First-principles data

At the transition-state theory on HSE06-D3(BJ)//r2SCAN+rVV10 with a CCSD(T) cluster correction level, the etch step (*O)3Si(OCH3) + HF(g) → (*O)3SiF + CH3OH(g) (HF replacing OCH3) on α-cristobalite SiO2(101) with 4.9 single silanols per nm² (1.63 nm² cell) (remark: r2SCAN+rVV10 missed its lab check on barriers) shows a log10 of the reaction rate per free site in s⁻¹ from the gas phase at 1 Torr and 250 °C of -4.8, a log10 of the reaction rate per free site in s⁻¹ from the gas phase at 1 Torr and 600 °C of -2.0, a log10 k (k in s⁻¹, reaction from the adsorbed state, 25 °C) of -9.7, a log10 k (k in s⁻¹, reaction from the adsorbed state, 250 °C) of -0.3 and a log10 k (k in s⁻¹, reaction from the adsorbed state, 600 °C) of 4.8.